| compound | symmetry | functional | result |
|---|---|---|---|
| LaTa₂Fe₉ | R3̄m | r²SCAN | Vzz(La) -7.75 ×10²¹ V/m²; asymmetry parameter η of the La EFG tensor 0.00; La quadrupolar coupling magnitude 38.6 MHz; max. NQR freq. (La) 8.27 MHz; Vzz(Ta) 4.31 ×10²¹ V/m²; asymmetry parameter η of the Ta EFG tensor 0.00 |
| AgGeO3 | Pmma | r2SCAN+rVV10 | Vzz(Ag) 2.09 ×10²¹ V/m²; asymmetry parameter η of the Ag EFG tensor 0.41; Vzz(Ge) 8.98 ×10²¹ V/m²; asymmetry parameter η of the Ge EFG tensor 0.87; Ge quadrupolar coupling magnitude 42.6 MHz; max. NQR freq. (Ge) 6.64 MHz |
| LaCoIn₅ | P4/mmm | r²SCAN | Vzz(La) 1.55 ×10²¹ V/m²; asymmetry parameter η of the La EFG tensor 0.00; La quadrupolar coupling magnitude 7.74 MHz; max. NQR freq. (La) 1.66 MHz; Vzz(Co) -0.51 ×10²¹ V/m²; asymmetry parameter η of the Co EFG tensor 0.00 |
| KLa(CO₃)₂ | C2/c | r²SCAN | Vzz(K) -0.93 ×10²¹ V/m²; asymmetry parameter η of the K EFG tensor 0.08; K quadrupolar coupling magnitude 1.35 MHz; max. NQR freq. (K) 0.677 MHz; Vzz(La) -3.85 ×10²¹ V/m²; asymmetry parameter η of the La EFG tensor 0.69 |
| HfTa₂Nb | Immm | r²SCAN | Vzz(Hf) 5.15 ×10²¹ V/m²; asymmetry parameter η of the Hf EFG tensor 0.77; Hf quadrupolar coupling magnitude 419 MHz; max. NQR freq. (Hf) 84.2 MHz; Vzz(Ta) 9.72 ×10²¹ V/m²; asymmetry parameter η of the Ta EFG tensor 0.50 |
| EuGa₂Sb₂O₇ | R32 | r²SCAN | Vzz(Eu) -8.69 ×10²¹ V/m²; asymmetry parameter η of the Eu EFG tensor 0.00; Eu quadrupolar coupling magnitude 190 MHz; max. NQR freq. (Eu) 56.9 MHz; Vzz(Ga) -0.65 ×10²¹ V/m²; asymmetry parameter η of the Ga EFG tensor 0.00 |
| Tl₃SBr | C2/m | r2SCAN+rVV10 | Vzz(S) -2.29 ×10²¹ V/m²; asymmetry parameter η of the S EFG tensor 0.75; S quadrupolar coupling magnitude 3.84 MHz; max. NQR freq. (S) 2.09 MHz; Vzz(Br) -2.78 ×10²¹ V/m²; asymmetry parameter η of the Br EFG tensor 0.59 |
| U₂PtC₂ | I4/mmm | r²SCAN | Vzz(C) 0.56 ×10²¹ V/m²; asymmetry parameter η of the C EFG tensor 0.00 |